1. monoclinic lead thiosilicate (P2_1/c): r²SCAN shifted to the HSE06 gap + SOC n(589 nm) at 9° from the a axis 2.91, RI at 589 nm (along b) 2.95, refractive index at 589 nm for light polarized nearly perpendicular to the ab plane 3.10
2. monoclinic FrSeO2F (P2_1/m): r2SCAN meta-GGA abs(CQ) for O 7.61 MHz, highest ν_NQR(O) 2.19 MHz, principal component of the electric field gradient at the fluorine site 16.4 ×10²¹ V/m², asymmetry parameter of the electric field gradient at F 0.00
3. LaPt2Si3 (I4/mmm): r2SCAN meta-GGA per-atom electron population of the occupied La(5d) states 2.3, La 5d-band center vs. EF (occupied states) -2.91 eV, per-atom electron population of the occupied La(4f) states 0.2, La 4f-band center vs. EF (occupied states) -2.29 eV, per-atom electron population of the occupied Pt(5d) states 8.9, Pt 5d-band center vs. EF (occupied states) -4.32 eV
4. V2Cr4Ga3N3 (C2/c): r2SCAN meta-GGA formation enthalpy -0.61 eV atom⁻¹
5. tetragonal BaAu6Ge2 (P4/mmm): r2SCAN meta-GGA CIELAB lightness L* 82, CIE a* -2, b* coordinate in CIELAB colour space 0.00, CIE 1976 a,b chroma 2
6. cubic VMn2Ir (Fm-3m): r2SCAN meta-GGA ε″ (interband, 0.5 eV) 32, ε″ (interband, 0.75 eV) 22, ε″ (interband, 1 eV) 25, ε″ (interband, 1.25 eV) 21, ε″ (interband, 1.5 eV) 14, ε″ (interband, 2 eV) 28
7. rhombohedral Cs3Rh2O6 (R-3): r2SCAN meta-GGA magnetic moment per atom 0.27 μB/atom
8. tetragonal Pt5TlP (P4/mmm): r2SCAN meta-GGA mean ε2 over 800–2500 nm (interband only, no Drude term) 35
9. trigonal Sc3CoRh2 (P-3m1): r2SCAN meta-GGA maximum ρλ over the transport axes 22.6 ×10⁻¹⁶ Ω m²
10. La6Co2N (C2/m): r²SCAN+rVV10 magnetic moment per atom 0.04 μB/atom
11. tetragonal SrAu3Ga4 (P4/mmm): r2SCAN meta-GGA ε″ (interband, 0.5 eV) 49, ε″ (interband, 0.75 eV) 37, ε″ (interband, 1 eV) 42, ε″ (interband, 1.25 eV) 36, ε″ (interband, 1.5 eV) 25, ε″ (interband, 2 eV) 21
12. tetragonal Ni2PdPt (P4/mmm): r2SCAN meta-GGA CIELAB lightness L* 87, CIE a* 1, b* coordinate in CIELAB colour space 4, CIE 1976 a,b chroma 4
13. Sc2GaB2 (Cmmm): r2SCAN meta-GGA ε″ (interband, 3 eV) 14, ε″ (interband, 5 eV) 8.7
14. orthorhombic K2NaI3 (Immm): r²SCAN+rVV10 shifted to the HSE06 gap long-wavelength refractive index 1.76, electronic dielectric constant 3.11, real part of the complex refractive index at 589 nm 1.80, birefringence Δn at long wavelengths 0.002, birefringence at 589 nm 0.003, Abbe number Vd 26
15. orthorhombic Sc6Mg5Ga (Cmmm): r2SCAN meta-GGA Bader volume averaged over Sc sites 16.9 Å3, Bader volume averaged over Mg sites 23.4 Å3, Bader volume averaged over Ga sites 39.1 Å3
16. monoclinic C5H4N2O5Pb (P2_1/c): r²SCAN+rVV10 mean net atomic charge of Pb from Bader analysis 1.53 e, mean net atomic charge of C from Bader analysis 1.11 e, mean net atomic charge of O from Bader analysis -1.27 e, mean net atomic charge of N from Bader analysis -1.32 e, mean net atomic charge of H from Bader analysis 0.48 e
17. Ba2Cu2NpS5 (C2/m), 237Np Mössbauer spectrum: r2SCAN meta-GGA δ(Np) relative to NpAl2 3 mm/s
18. monoclinic PaIBr3 (C2/m): r²SCAN+rVV10 E_hull 62 meV atom⁻¹, cohesive energy 4.04 eV atom⁻¹, ρ 5.18 g cm⁻³, heat of formation with spin-orbit effects included -1.477 eV atom⁻¹
19. monoclinic Y2CoGeO6 (P2_1/c): r²SCAN+U separation of the two highest valence bands in the VBM spin channel 0.03 eV
20. tetragonal NaCd2AlO4 (I-42m): r2SCAN meta-GGA principal component of the electric field gradient at the sodium site 1.76 ×10²¹ V/m², asymmetry parameter of the electric field gradient at Na 0.00, abs(CQ) for Na 4.43 MHz, highest ν_NQR(Na) 2.21 MHz, principal component of the electric field gradient at the cadmium site 3.51 ×10²¹ V/m², asymmetry parameter of the electric field gradient at Cd 0.00
21. LiTlCrO4 (P63): r2SCAN meta-GGA electron effective mass mn* (density of states) 7.7 m_e, effective DOS Nc (T = 300 K) 5.4e+20 cm^-3, ΔE to next CB 0.06 eV, effective hole mass 4.3 m_e, mdh* 5.5 m_e, effective density of states for holes at room temperature 3.2e+20 cm^-3
22. rhombohedral K4Ce3InSe8 (R-3m): r²SCAN+rVV10 on-site magnetic moment m_Ce 0.97 μB
23. tetragonal Ti3Ga2 (P4/mbm): r2SCAN meta-GGA elastic modulus c11 227 GPa, elastic modulus c12 59.1 GPa, elastic modulus c13 99.5 GPa, elastic modulus c33 142 GPa, elastic modulus c44 107 GPa, elastic modulus c66 90.5 GPa
24. LaTmS3 (Pnma): r²SCAN shifted to the HSE06 gap long-wavelength refractive index 2.55, electronic dielectric constant 6.49, real part of the complex refractive index at 589 nm 2.73, birefringence Δn at long wavelengths 0.037, birefringence at 589 nm 0.050, direct absorption onset at α = 1 μm⁻¹ 2.51 eV